MgAl2As2Se [Pmn21] was studied in r2SCAN+rVV10, where its magnetic moment per atom equals 0.00 μ_B/atom. Ni5Ge3 [P63/mcm] was studied in r²SCAN, where its shear modulus G equals 38 GPa and its tensile modulus equals 106 GPa. CDy3Pb [Pm-3m] was studied in r²SCAN, where its ρ equals 10.03 g/cm³, its decomposition energy (negative if stable) equals -25 meV atom⁻¹ and its density of states at the Fermi energy equals 0.42 per eV per atom. Al2OsPt(111) surface [P4/mmm] was studied in r²SCAN, where its surface formation energy equals 2.02 J m⁻².